Task: estimate the r2SCAN on HSE06 geometries result for C on Si's site next to Mg on Si's site in alpha-quartz SiO2 in P3221 (charge -1, spin 1/2, about C1 symmetry, nucleus: Si with 4 O at 1.60 to 1.66 Å, 1.66 Å from the atom with the most spin) (remark: the isotropic part lacks core polarization).
Answer: isotropic hyperfine interaction with the ²⁹Si nucleus 40.1 MHz and ²⁹Si dipolar hyperfine coupling T (A∥ = a_iso + 2T) -0.62 MHz

Task: estimate the scalar-relativistic CCSD(T) result for the Si + Sb system (two neutral atoms in free space) (lowest-energy state found, with respect to the isolated atoms) (remark: not checked against measurements).
Answer: pair interaction energy at an interatomic distance of 0.25 Å 7656.7 eV, pair interaction energy at an interatomic distance of 0.3 Å 5107.6 eV, pair interaction energy at an interatomic distance of 0.35 Å 3546.3 eV, pair interaction energy at an interatomic distance of 0.45 Å 1804.7 eV, pair interaction energy at an interatomic distance of 0.5 Å 1337.2 eV and pair interaction energy at an interatomic distance of 0.6 Å 789.6 eV

Q: What does rev-vdW-DF2//r2SCAN+rVV10 give for tricarbonyl(trimethylenemethane)ruthenium adsorbed on a full inhibitor layer of acetylacetone (enol) (bound by Hacac + OH* → C5H7O2* + H2O; 2.8 per nm²) on OH-covered Cu₂O(100) (5.6 bridging OH per nm²), a model for native Cu oxide (1.43 nm² surface unit cell) (remark: not checked against measurements)?
A: The molecular adsorption energy, E(surface + molecule) − E(surface) − E(molecule) is -0.35 eV.

Q: What does PBE0-D3(BJ) on r2SCAN+rVV10 geometries give for the reaction Si-CH3 + HF → Si-F + CH4 of one molecule with one Si-CH3 bond in carbon-doped oxide (SiCOH) with one CH3 for every three Si (amorphous Si₃₀C₁₀O₅₅H₃₀ model) (for one 1.84 Å Si–C bond selected for low transition-state energy, attacked Si coordinated by 3 O and 1 C, leaving C by 3 H and 1 Si, at 110°, 111° and 112° to the breaking bond) (remark: the glass is a bond-switching model)?
A: The calculated band gap at Γ of the host cell before the molecule is added is 8.00 eV, the calculated E_g (supercell, Γ, pre-reaction complex) is 8.05 eV, the calculated E_LUMO − E_HOMO at Γ for the TS cell is 8.02 eV and the calculated product-state energy gap of the cell at the Gamma point is 8.01 eV.

Task: estimate the HSE06 on r2SCAN geometries result for an O atom (bonded to 3 In and 1 Zn; 2.76 Å from the defect) at interstitial H (charge -1; as a hydroxyl; nearest metals In at 2.5 Å, In at 2.7 Å, Zn at 2.7 Å, In at 2.8 Å and Ga at 3.0 Å) in amorphous In-Ga-Zn-O (In:Ga:Zn = 2:1:1) (remark: such values missed their lab check; a learned potential made the glass; metals trap two of the electrons, and in HSE06 such forms are almost never as stable as charge +1; includes a lasting rearrangement of the glass).
Answer: C_Q(¹⁷O) 3.25 MHz

Task: estimate the HSE06-D3(BJ)//r2SCAN+rVV10 result for H2 adsorbed on amorphous Al₂O₃ with 7.2 OH per nm², carrying the product of O-H* + WCl₅ → O-WCl₄* + HCl (1.11 nm² surface unit cell) (remark: not checked against measurements; one patch of a glass that a learned potential made; the precursor's own reaction is doubtful; the slab has a lower form).
Answer: molecular adsorption energy, E(surface + molecule) − E(surface) − E(molecule) -0.01 eV

Task: estimate the r²SCAN result for P substituting for Ti at the I2 intrinsic stacking fault on (0001) in titanium in #194 (remark: not checked against measurements).
Answer: ΔE_seg (site adjacent to the fault plane, nearest position, negative = segregation favored) -0.376 eV

Task: estimate the RPBE result for a single Cu adatom at a B-type step on Cu(111) with 50% In in the edge row, at every other site (remark: the adatom is metastable, as it's lower once it enters or rearranges the surface; the added element's arrangement is assumed).
Answer: energy change for attachment to the step from the lower terrace, relative to the terrace site -0.469 eV

Q: What does PBE0-D3(BJ)/SMD//B3LYP-D4 with no outer waters give for the aqueous conversion of [Ta(O2)2(OH)2(H2O)]⁻ (distorted pentagonal bipyramidal, singlet, ligand bound by 4 O) to [Ta(O2)2(OH)2]⁻ (trigonal prismatic, singlet, ligand bound by 4 O) (balanced by liquid water; ligand, in any protonation state: peroxide) (remark: not checked against measurements)?
A: The standard Gibbs free energy change at 25 °C is 1.1 kJ mol⁻¹.

Task: estimate the r2SCAN with half a core hole result for an O atom (neighbours Ga at 1.89 Å (which has 4 O), Ga at 1.91 Å (4 O), Zn at 2.08 Å (4 O), Zn at 2.14 Å (4 O); 2.8 Å from the defect) at an O vacancy (charge 0; the missing O was bonded to 2 Ga and 1 Zn; nearest metals Ga at 1.3 Å, Zn at 1.9 Å, Ga at 2.5 Å, Ga at 3.1 Å and Zn at 3.4 Å) in amorphous InGaZnO4 (1 eV broadening, energy scale calibrated to ZnO's measured peak) (remark: such values missed their lab check; a learned potential made the glass).
Answer: oxygen K-edge photoabsorption onset (defined by σ reaching 0.25 Mb) 532.95 eV, absorption-weighted mean photon energy ⟨E⟩ at the O K edge from 528 to 548 eV 539.04 eV, 1st peak energy in O K-XANES (of 2 peaks) 535.6 eV and absorption peak position E_peak at the O K edge (peak 2 of 2) 546.2 eV

Task: estimate the CCSD(T)//ωB97X-D3(BJ) result for gaseous SiH3(NHMe) (name: (methylamino)silane) (remark: not checked against measurements).
Answer: vertical ionization potential 9.22 eV and adiabatic ionization energy (AIE) 8.71 eV

Task: estimate the r2SCAN+SOC result for Nb₅B₆ in #65 (relaxed using the r2SCAN functional, a the shortest axis and b the longest).
Answer: average carrier speed at the Fermi level 6.46 ×10⁵ m/s

Q: What does r²SCAN give for InGaZnO₄:Nb (R3m, 25% substitution on the Ga site, [Nb] = 3.1×10²¹ cm⁻³) (Ga and Zn on separate crystal planes, periodically arranged neutral dopants, cell fixed to the undoped r2SCAN one, site point group m, spin-orbit interaction omitted) (remark: not checked against measurements; another form is close in energy, and other methods may prefer it; dopant states pin the Fermi level, so the carrier count is an estimate)?
A: The magnetic moment per impurity atom is 1.2 μ_B, the Nb magnetic moment is 0.85 μ_B and the spin moment on the atoms adjacent to Nb is 0.05 μ_B.

Q: What does optB88-vdW//rev-vdW-DF2 give for the reaction C2H5* → C2H4* + H* on Al-terminated θ-CuAl2(001) precovered with 4.1 C2H5 per nm² (1.46 nm² surface supercell) (remark: not checked against measurements; the surface itself rearranges)?
A: The reaction energy with each species adsorbed separately is 0.17 eV.

Q: What does PBEsol ΔSCF on r2SCAN+rVV10 geometries give for an O atom (bonded to C and Hf; accepting an H bond from O; one of 4 alike) of intact adsorbed Hf(OMe)4 on OH/H-terminated Si(100)-(2×1) (one of each per dimer, all OH on the same side of the dimer row) (adsorption density 0.85 nm⁻²) (remark: not checked against measurements)?
A: The O 1s binding energy shift relative to O bonded to C and Hf in gas-phase Hf(OMe)4 is -0.95 eV.

Task: estimate the PBE0-D3(BJ) result for the gas-phase reaction NiF → Ni + F (remark: a ground state's spin is unsure).
Answer: BDE at 298 K 406.4 kJ mol⁻¹ and reaction entropy at 298 K and 1 bar 102 J/(mol K)

Task: estimate the TASK result for an O vacancy near the SiO₂/strained-Si₀.₅Ge₀.₅(001) interface, strain set by Si (z = 4.5 Å into a-SiO₂ (z = 0 at interface 2), bonding neighbors: 2 Si) (remark: one site in one model; one charge is only metastable; not converged with the cell's size; the same calculation in HSE06 missed its lab check).
Answer: thermodynamic charge transition level ε(+2/+1) referenced to the Si₀.₅Ge₀.₅ valence band maximum -0.99 eV and thermodynamic charge transition level ε(+2/0) referenced to the Si₀.₅Ge₀.₅ valence band maximum -2.08 eV

Q: What does HSE06 give for wurtzite AlN with Sc on 25% of the cation sites (stress-free, one quasi-random Al36Sc12N48 cell) (remark: the same calculation in r2SCAN+rVV10 missed its lab check)?
A: The kt² is 16.6 %.

Task: estimate the r2SCAN+rVV10 result for an isolated slab with 3 metal-atom layers built from bulk Fm-3m HfO₂ in the (111) orientation (clean slab with symmetry constraints) (remark: not checked against measurements; keeps its phase only while its symmetry is held).
Answer: surface stress σ_s parallel to the 7.13 Å side of the cell (+ tensile, − compressive) 6.18 N/m, in-plane surface stress normal to the 7.13 Å lattice vector (positive = tensile) 6.17 N/m and magnitude of the surface stress f_xy (x along the 7.13 Å cell edge) 0.01 N/m

Task: estimate the PBEsol (partly with r2SCAN force constants) + T-matrix and Boltzmann transport result for Mo at the B position in zinc blende boron monophosphide in #216 (defect charge +1, spin moment 2 μ_B, concentration 1·10²⁰ cm⁻³, neglecting scattering by free electrons and holes) (remark: the same calculation in r2SCAN missed its lab check on dopants that give free carriers; leaves out scattering by the defect's spin or reorientation; from a small supercell, whose images affect the defect strongly).
Answer: average phonon-defect scattering rate at 1.5 THz 0.82 ns⁻¹, average phonon-defect scattering rate at 2 THz 5.1 ns⁻¹, average phonon-defect scattering rate at 3 THz 630 ns⁻¹, average phonon-defect scattering rate at 4 THz 41 ns⁻¹, average phonon-defect scattering rate at 6 THz 150 ns⁻¹ and average phonon-defect scattering rate at 8 THz 160 ns⁻¹

Q: What does ωB97M-V//ωB97X-D3(BJ) give for the Cl⁻ + Sb(CF₃)Cl⁺ ion-pair channel of gas-phase Sb(CF₃)Cl₂ under electron impact (remark: not checked against measurements)?
A: The thermodynamic threshold energy at 0 K is 8.49 eV.

Q: What does ωB97M(2)//PBE0-D3(BJ) give for the gas-phase reaction ZrI4 + H2S → ZrI3(SH) + HI (remark: not checked against measurements; the barrier from the reactants' complex may be much higher)?
A: The ΔH‡ (298 K), one step, relative to separated reactants is 72.5 kJ mol⁻¹.

Q: What does rev-vdW-DF2 give for Nb_2 supported on single-layer h-BN (most stable cluster geometry obtained, surface reaction not included) (remark: the same calculation in r2SCAN+rVV10 missed its lab check; the program warned about an electronic state)?
A: The E_bind per atom, free-atom reference (positive = stable) is 3.22 eV.

Q: What does ωB97X-D3(BJ) give for TS(RhCl(CO) + H₂ → RhH₂Cl(CO), gas-phase oxidative addition) (on the triplet surface)?
A: The breaking H-H bond distance is 2.79 Å, the H-H Mayer bond order (breaking bond) is 0.00, the Rh-H distance (shorter forming bond) is 1.51 Å, the Rh-H Mayer bond order (shorter forming bond) is 0.93, the Rh-H distance (longer forming bond) is 1.68 Å and the Rh-H Mayer bond order (longer forming bond) is 0.80.